Simulation summary

compound & space group & theory & result & measured \\
\hline
RaLaFeO4 & I4mm & r2SCAN+U shifted to the HSE06 gap & zero-frequency electronic refractive index 2.11; ε$_{∞}$ 4.44; index of refraction at 589 nm 2.17; long-wavelength birefringence 0.029; birefringence at 589 nm 0.025; constringence 22 & - \\
GeO$_{12}$P$_{3}$Ta & R3c & r2SCAN shifted to the HSE06 gap & zero-frequency electronic refractive index 1.68; ε$_{∞}$ 2.83; index of refraction at 589 nm 1.71; long-wavelength birefringence 0.014; birefringence at 589 nm 0.016; constringence 44 & - \\
B$_{2}$O$_{6}$Rb$_{3}$Tm & P-3m1 & r2SCAN shifted to the HSE06 gap & zero-frequency electronic refractive index 1.65; ε$_{∞}$ 2.71; index of refraction at 589 nm 1.66; long-wavelength birefringence 0.041; birefringence at 589 nm 0.043; constringence 60 & - \\
Cl$_{6}$MgNaV & P-31c & r2SCAN+U shifted to the HSE06 gap & zero-frequency electronic refractive index 1.75; ε$_{∞}$ 3.07; index of refraction at 589 nm 1.79; long-wavelength birefringence 0.027; birefringence at 589 nm 0.030; constringence 24 & - \\
sodium indate & R-3m & r2SCAN shifted to the HSE06 gap & zero-frequency electronic refractive index 1.86; ε$_{∞}$ 3.44; index of refraction at 589 nm 1.90; long-wavelength birefringence 0.074; birefringence at 589 nm 0.080; constringence 29 & - \\
Ac$_{2}$I$_{2}$Pb & R-3m & r2SCAN shifted to the HSE06 gap+SOC & zero-frequency electronic refractive index 3.32; ε$_{∞}$ 11.0; index of refraction at 589 nm 2.61; long-wavelength birefringence 0.762; birefringence at 589 nm 0.837; direct-transition absorption onset at α = 1 × 10⁴ cm⁻¹ 0.73 eV & - \\
Cs$_{2}$Cu$_{2}$NpSe$_{4}$ & C2/m & r2SCAN+rVV10 shifted to the HSE06 gap & zero-frequency electronic refractive index 2.57; ε$_{∞}$ 6.60; index of refraction at 589 nm 3.13; long-wavelength birefringence 0.450; birefringence at 589 nm 1.280; direct-transition absorption onset at α = 1 × 10⁴ cm⁻¹ 1.57 eV & - \\
NpRb$_{3}$Sb$_{3}$Se$_{8}$ & R-3m & r2SCAN+rVV10 shifted to the HSE06 gap & zero-frequency electronic refractive index 2.86; ε$_{∞}$ 8.15; index of refraction at 589 nm 3.33; long-wavelength birefringence 0.392; birefringence at 589 nm 0.657; direct-transition absorption onset at α = 1 × 10⁴ cm⁻¹ 1.91 eV & - \\
Cs$_{3}$Ho$_{2}$ScTe$_{6}$ & C2/m & r2SCAN+rVV10 shifted to the HSE06 gap & zero-frequency electronic refractive index 2.51; ε$_{∞}$ 6.28; index of refraction at 589 nm 2.83; long-wavelength birefringence 0.126; birefringence at 589 nm 0.257; direct-transition absorption onset at α = 1 × 10⁴ cm⁻¹ 2.58 eV & - \\
H$_{6}$K$_{2}$NaRh & P-3m1 & r2SCAN shifted to the HSE06 gap & zero-frequency electronic refractive index 1.68; ε$_{∞}$ 2.81; index of refraction at 589 nm 1.72; long-wavelength birefringence 0.021; birefringence at 589 nm 0.026; constringence 24 & - \\
FrBiO3 & R-3 & r2SCAN shifted to the HSE06 gap & zero-frequency electronic refractive index 1.98; ε$_{∞}$ 3.92; index of refraction at 589 nm 2.11; long-wavelength birefringence 0.051; birefringence at 589 nm 0.084; direct-transition absorption onset at α = 1 × 10⁴ cm⁻¹ 2.63 eV & - \\
AgBrSeSr & R-3m & r2SCAN+rVV10 shifted to the HSE06 gap & zero-frequency electronic refractive index 2.18; ε$_{∞}$ 4.77; index of refraction at 589 nm 2.32; long-wavelength birefringence 0.030; birefringence at 589 nm 0.062; direct-transition absorption onset at α = 1 × 10⁴ cm⁻¹ 2.51 eV & - \\
CuSiO$_{3}$·H$_{2}$O dioptase & - & r2SCAN shifted to the HSE06 gap & zero-frequency electronic refractive index 1.64; ε$_{∞}$ 2.69; index of refraction at 589 nm 1.66; long-wavelength birefringence 0.057; birefringence at 589 nm 0.064; constringence 40 & size of the birefringence = 0.053 (dioptase, single crystal, at 589 nm, approximate value) \\
Li$_{5}$O$_{5}$Pa & C2/m & r2SCAN shifted to the HSE06 gap+SOC & zero-frequency electronic refractive index 1.78; ε$_{∞}$ 3.16; index of refraction at 589 nm 1.81; long-wavelength birefringence 0.035; birefringence at 589 nm 0.038; constringence 40 & - \\
Cl8 Ge2 Na1 Sc1 & P-1, triclinic & r2SCAN+rVV10 shifted to the HSE06 gap & zero-frequency electronic refractive index 1.93; ε$_{∞}$ 3.74; index of refraction at 589 nm 2.00; long-wavelength birefringence 0.096; birefringence at 589 nm 0.119; constringence 20 & - \\
BaNiP$_{2}$O$_{8}$ & C2/m & r2SCAN+U shifted to the HSE06 gap & zero-frequency electronic refractive index 2.12; ε$_{∞}$ 4.48; index of refraction at 589 nm 2.36; long-wavelength birefringence 0.166; birefringence at 589 nm 0.323; direct-transition absorption onset at α = 1 × 10⁴ cm⁻¹ 2.58 eV & - \\
C6H8N6 & C2/c & r2SCAN+rVV10 shifted to the HSE06 gap & zero-frequency electronic refractive index 1.78; ε$_{∞}$ 3.17; index of refraction at 589 nm 1.83; long-wavelength birefringence 0.444; birefringence at 589 nm 0.508; constringence 23 & - \\
Cl$_{8}$CsInPu$_{2}$ & P2/m & r2SCAN+rVV10 shifted to the HSE06 gap & zero-frequency electronic refractive index 1.72; ε$_{∞}$ 2.96; index of refraction at 589 nm 1.75; long-wavelength birefringence 0.108; birefringence at 589 nm 0.119; constringence 36 & - \\
C$_{26}$H$_{24}$N$_{2}$O$_{6}$ & P-1 & r2SCAN+rVV10 shifted to the HSE06 gap & zero-frequency electronic refractive index 1.87; ε$_{∞}$ 3.50; index of refraction at 589 nm 1.97; long-wavelength birefringence 0.453; birefringence at 589 nm 0.551; direct-transition absorption onset at α = 1 × 10⁴ cm⁻¹ 3.04 eV & - \\
Ac$_{2}$NaO$_{6}$Ta & P2$_{1}$/c & r2SCAN shifted to the HSE06 gap & zero-frequency electronic refractive index 1.98; ε$_{∞}$ 3.94; index of refraction at 589 nm 2.02; long-wavelength birefringence 0.024; birefringence at 589 nm 0.026; constringence 42 & - \\
potassium dithiomolybdate & C2/c & r2SCAN+rVV10 shifted to the HSE06 gap & zero-frequency electronic refractive index 2.10; ε$_{∞}$ 4.39; index of refraction at 589 nm 2.23; long-wavelength birefringence 0.342; birefringence at 589 nm 0.516; constringence 8.8 & - \\
C$_{4}$H$_{12}$CuN$_{2}$O$_{4}$ & P2$_{1}$/c & r2SCAN+rVV10 shifted to the HSE06 gap & zero-frequency electronic refractive index 1.59; ε$_{∞}$ 2.54; index of refraction at 589 nm 1.61; long-wavelength birefringence 0.109; birefringence at 589 nm 0.115; constringence 56 & - \\
CaCr$_{2}$HK$_{3}$O$_{8}$ & C2/m & r2SCAN+U shifted to the HSE06 gap & zero-frequency electronic refractive index 1.79; ε$_{∞}$ 3.21; index of refraction at 589 nm 1.85; long-wavelength birefringence 0.075; birefringence at 589 nm 0.094; direct-transition absorption onset at α = 1 × 10⁴ cm⁻¹ 2.51 eV & - \\
CrF$_{8}$Mn$_{2}$Na & Cmmm & r2SCAN+U shifted to the HSE06 gap & zero-frequency electronic refractive index 1.52; ε$_{∞}$ 2.30; index of refraction at 589 nm 1.54; long-wavelength birefringence 0.030; birefringence at 589 nm 0.034; constringence 35 & - \\
BaMnSi3O9 & P-6c2 & r2SCAN+U shifted to the HSE06 gap & zero-frequency electronic refractive index 1.78; ε$_{∞}$ 3.17; index of refraction at 589 nm 1.82; long-wavelength birefringence 0.020; birefringence at 589 nm 0.027; constringence 28 & - \\
CaCl$_{6}$NdTl & P-31c & r2SCAN+rVV10 shifted to the HSE06 gap & zero-frequency electronic refractive index 1.76; ε$_{∞}$ 3.08; index of refraction at 589 nm 1.79; long-wavelength birefringence 0.019; birefringence at 589 nm 0.020; constringence 31 & - \\
CaHf(PO4)2 & P-3m1 & r2SCAN shifted to the HSE06 gap & zero-frequency electronic refractive index 1.70; ε$_{∞}$ 2.88; index of refraction at 589 nm 1.71; long-wavelength birefringence 0.042; birefringence at 589 nm 0.043; constringence 56 & - \\
Ge$_{4}$NaO$_{13}$Pr$_{3}$ & P-1 & r2SCAN shifted to the HSE06 gap & zero-frequency electronic refractive index 1.83; ε$_{∞}$ 3.35; index of refraction at 589 nm 1.86; long-wavelength birefringence 0.041; birefringence at 589 nm 0.043; constringence 48 & - \\
FrCaI3 & P63/mmc & r2SCAN+rVV10 shifted to the HSE06 gap & zero-frequency electronic refractive index 1.87; ε$_{∞}$ 3.50; index of refraction at 589 nm 1.92; long-wavelength birefringence 0.000; birefringence at 589 nm 0.000; constringence 25 & - \\
BaCaF$_{7}$V & P2$_{1}$/c & r2SCAN+U shifted to the HSE06 gap & zero-frequency electronic refractive index 1.52; ε$_{∞}$ 2.31; index of refraction at 589 nm 1.53; long-wavelength birefringence 0.015; birefringence at 589 nm 0.016; constringence 82 & - \\
BaFe$_{4}$O$_{7}$Y & C2 & r2SCAN+U shifted to the HSE06 gap & zero-frequency electronic refractive index 2.13; ε$_{∞}$ 4.52; index of refraction at 589 nm 2.84; long-wavelength birefringence 0.272; birefringence at 589 nm 1.687; direct-transition absorption onset at α = 1 × 10⁴ cm⁻¹ 2.07 eV & - \\
CaZn(TeO3)2 & C2/c & r2SCAN+rVV10 shifted to the HSE06 gap & zero-frequency electronic refractive index 1.87; ε$_{∞}$ 3.49; index of refraction at 589 nm 1.91; long-wavelength birefringence 0.071; birefringence at 589 nm 0.078; constringence 28 & - \\